1. HfTiSSe3, atomically thin sheet: HSE12 conduction band minimum below the vacuum level 5.10 eV
2. In2Ga3AsSb4 (R3m, rhombohedral), (11-20) facet, 4.4 Å thick film: DFT-PBEsol conduction band minimum below the vacuum level 3.83 eV
3. ScCuSe2, (110) film, about 11 Å thick (on the ordered crystal's own axes), with Te for the outermost Se: DFT (r2SCAN) conduction band minimum below the vacuum level 4.28 eV
4. TaCoCuAl (F-43m), (110) surface, 4.2 Å film: WC conduction band minimum below the vacuum level 4.32 eV
5. SrFeO2Cl (C2/m, monoclinic), (010) facet, 7.8 Å thick film: HSE12s (remark: not the ground state) conduction band minimum below the vacuum level 2.30 eV
6. Ag2SnS2Te (Cmc21, orthorhombic), (100) facet, 6.1 Å thick film: hybrid DFT (HSE06) conduction band minimum below the vacuum level 3.88 eV
7. PbSn2Te3 (Immm, orthorhombic), (100) facet, 9.0 Å thick film: DFT (r2SCAN) conduction band minimum below the vacuum level 3.82 eV
8. Ba2CaTeO6, (110) film, about 12 Å thick, with S for the outermost O: HISS+SOC conduction band minimum below the vacuum level 3.52 eV
9. Mg2TaN3 (C2/c), (110) surface, 14.9 Å film: vdW-DF-C09 conduction band minimum below the vacuum level 2.33 eV
10. Ag2CdSiS4 (I-42m, tetragonal), (100) facet, 13.8 Å thick film: DFT (LDA) conduction band minimum below the vacuum level 5.43 eV
11. KBiO2 (C2/c), (100) surface, 12.8 Å film: DFT (LDA) conduction band minimum below the vacuum level 3.69 eV
12. Ca2Ti3O8 (C2/m), (110) surface, 5.2 Å film: BEEF-vdW conduction band minimum below the vacuum level 3.96 eV
13. Cu2HgGeSSe3 (Cm), (010) surface, 16.1 Å film: hybrid DFT (HSE06) conduction band minimum below the vacuum level 4.82 eV
14. Hg3SeTe2 (I-4m2), (100) surface, 9.1 Å film: rSCAN conduction band minimum below the vacuum level 4.48 eV
15. ZnReF6 (R-3, rhombohedral), (11-20) facet, 12.9 Å thick film: DFT (r2SCAN) conduction band minimum below the vacuum level 4.77 eV
16. Pb3SnSe4 (P4/mmm, tetragonal), (110) facet, 6.1 Å thick film: HISS conduction band minimum below the vacuum level 2.92 eV